First-principles data

Compound  System  Method  Remark  Result
NiSi2  B step edge (close-packed, triangular microfacet) on the (111) face, fluorite structure, unreconstructed, terrace ending in a whole Si-Ni-Si layer, one layer high, from the vicinal (331) surface with terraces 7.7 Å wide, third lowest-energy edge termination in PBEsol at midway chemical potentials, whose least coordinated atom is Si with 4 neighbours, with 1 more Si atom per period than the crystal and its terraces would have  RPBE on rescaled PBEsol geometries  the same calculation in r2SCAN+rVV10 missed its lab check  step formation energy per period at chemical potentials midway between the elemental limits 861 meV; ledge energy per unit length at the centre of the chemical potential window set by the pure elements 222.5 meV/Å; step formation energy per period in the Ni-rich limit (μ_Ni of pure Ni) 1096 meV; step formation energy per period in the Si-rich limit (μ_Si of pure Si) 627 meV
a-GaZnO (Ga:Zn = 2:1)  11 O atoms (those within 4 Å of the defect) at an O vacancy (charge +2; the missing O was bonded to 2 Ga and 1 Zn; nearest metals Zn at 2.6 Å, Ga at 2.9 Å, Ga at 3.0 Å, Ga at 3.1 Å and Ga at 3.2 Å)  DFT-r2SCAN  not checked against measurements; a learned potential made the glass; without the cell's charged background, about 0.2 eV higher per unit of positive charge  mean O 1s binding energy shift in the initial-state approximation, relative to the same atoms without the defect 0.14 eV
N on O's site in amorphous In-Ga-Zn oxide (In:Ga:Zn = 3:1:1)  at an O site originally bonded to Ga at 1.87 Å, In at 2.18 Å, In at 2.25 Å, In at 2.30 Å, Fermi level at the conduction band minimum, against ½N2 and ½O2  DFT-r2SCAN  a learned potential made the glass; not checked against measurements, and a related check on crystals missed; a single hole may be bound too weakly; one site in one model  energy required to form the defect in charge state 0 4.93 eV
Ni single atom + V_Se(top) in free-standing InSe monolayer  at the global energy minimum  r²SCAN+rVV10  -  atom height above the monolayer mid-plane 0.54 Å; Ni Bader charge -0.53 e; Hirshfeld spin population of Ni, N↑ − N↓ 0.00 Bohr magnetons; total spin moment of the cell 0 Bohr magnetons; nearest-neighbour Ni–In distance 2.45 Å